DFT results

When Li₇VN₄ (space group P-43m) is calculated with r2SCAN, the density is 2.36 g/cm³, the energy above competing phases is 54 meV/atom and the cohesive energy is 3.77 eV/atom. As measured, Li7VN4 (fluorite superstructure, P-43n) has a density of 2.33 g/cm³ (X-ray diffraction).